Computed values

rev-vdW-DF2 run on adsorbed C2H6 on Ru(0001) with preadsorbed O at 11.8 atoms/nm², 1.02 nm² cell (remark: this method missed its lab check on clean surfaces) finished: chemisorption or physisorption energy (negative if bound) = -0.24 eV, ΔE_ads relative to the clean surface (positive = weaker adsorption) = 0.03 eV
optB88-vdW//rev-vdW-DF2 run on CO2 on CO/Mo(110) at a precoverage of 7.1 CO/nm², 1.12 nm² cell (remark: the same calculation in rev-vdW-DF2 missed its lab check on clean surfaces) finished: chemisorption or physisorption energy (negative if bound) = -1.06 eV, ΔE_ads relative to the clean surface (positive = weaker adsorption) = 0.48 eV
r2SCAN+rVV10 run on BuSH adsorbed on α-cristobalite SiO2(101) with 4.9 single silanols per nm², coverage 0.61 per nm², intact (remark: this method missed its lab check) finished: E_slab+ads − E_slab − E_ads,free = -0.72 eV
optB88-vdW//rev-vdW-DF2 run on I adatom on Al/Ni-terminated NiAl(110) (remark: the same calculation in rev-vdW-DF2 missed its lab check) finished: chemisorption or physisorption energy (negative if bound) = -2.68 eV, E_form using HI gas and H2 gas as references = -1.60 eV
rev-vdW-DF2//r2SCAN+rVV10 run on SiH3(NMe2) adsorbed on Ge(100)-(2×1), with one H on each dimer atom, coverage 0.78 per nm², intact (remark: not checked against measurements) finished: E_slab+ads − E_slab − E_ads,free = -0.33 eV
HSE06-D3//r2SCAN+rVV10 run on ClF3 adsorbed on amorphous Al2O3 with 7.2 F per nm², coverage 0.90 per nm², intact (remark: not checked against measurements; partly dissociated, with a bond stretched by over 18%; one small patch, and a learned potential made the glass; the surface is metastable, as it has a lower form; a bond of the surface opens) finished: E_slab+ads − E_slab − E_ads,free = -1.31 eV
r2SCAN+rVV10 run on W(NtBu)2(NMe2)2 adsorbed on Si(100)-(2×1), with one H on each dimer atom, coverage 0.42 per nm², intact (remark: not checked against measurements) finished: E_slab+ads − E_slab − E_ads,free = -0.68 eV
r2SCAN+rVV10//rev-vdW-DF2 run on WF5 adsorbed on the W(110) surface (remark: the same calculation in rev-vdW-DF2 missed its lab check) finished: chemisorption or physisorption energy (negative if bound) = -4.37 eV, E_f [reference phases: W(s), HF(g), H2(g)] = -5.36 eV
HSE06-D3//r2SCAN+rVV10 run on CO2 adsorbed on AlN(0001) with NH2 on 3/4 of the top Al atoms and NH3 on the remaining 1/4, coverage 1.00 per nm², intact (remark: not checked against measurements; the slab has an unscreened polarization field; at best metastable, as a reacted form is lower in r2SCAN+rVV10) finished: E_slab+ads − E_slab − E_ads,free = -0.22 eV
ωB97M-V//r2SCAN+rVV10 run on H2S precursor or reactant on a fluorinated monoclinic HfO2(-111) surface with 18.3 fluorine atoms per nm², coverage 0.76 per nm², intact (remark: not checked against measurements; the surface is metastable, as it has a lower form; a bond of the surface opens) finished: E_slab+ads − E_slab − E_ads,free = -0.63 eV
optB88-vdW//rev-vdW-DF2 run on SiI3CH3 adsorbed on Si-terminated NbSi2(10-12) (remark: the same calculation in rev-vdW-DF2 missed its lab check; an adsorbed state has a lower form, perhaps behind a barrier) finished: chemisorption or physisorption energy (negative if bound) = -0.84 eV, formation energy relative to CH4(g), SiH4(g), HI(g) and H2(g) = -2.85 eV
RPBE//rev-vdW-DF2 run on Br adatom on Si-terminated tetragonal MoSi2(112) at an initial O coverage of 12.1 nm⁻², 1.24 nm² cell (remark: the same calculation in rev-vdW-DF2 missed its lab check on clean surfaces; the surface itself rearranges; the layer has a lower arrangement that the search missed; may include a further rebuilding of the surface) finished: chemisorption or physisorption energy (negative if bound) = -2.33 eV, ΔE_ads relative to the clean surface (positive = weaker adsorption) = 0.56 eV
optB88-vdW//rev-vdW-DF2 run on C6H6 adsorbed on Si-terminated C54-TiSi2(111) precovered with 18.4 Si per nm², 1.36 nm² cell (remark: the same calculation in rev-vdW-DF2 missed its lab check on clean surfaces; the surface itself rearranges; the layer rearranges into a lower form than its reference; an adsorbed state may be short-lived; the layer is metastable) finished: chemisorption or physisorption energy (negative if bound) = -0.74 eV
RPBE-D3//r2SCAN+rVV10 run on SiMe3Cl adsorbed on bare rutile TiO2(110), coverage 0.87 per nm², intact (remark: not checked against measurements; depends on the slab's thickness; at best metastable, as a reacted form is lower in r2SCAN+rVV10) finished: E_slab+ads − E_slab − E_ads,free = -0.83 eV
r2SCAN+rVV10 in VASP run on clean monoclinic ZrO2(-111) substrate after SiF4 adsorption, coverage 0.75 per nm², intact (remark: not checked against measurements; at best metastable, as a reacted form is lower in r2SCAN+rVV10) finished: E_slab+ads − E_slab − E_ads,free = -2.01 eV
HSE06-D3//r2SCAN+rVV10 run on SiMe3(NHSiMe3) adsorbed on 4H-SiC(0001), with one OH on each top Si atom, coverage 0.56 per nm², intact (remark: not checked against measurements; an idealized termination) finished: E_slab+ads − E_slab − E_ads,free = -0.63 eV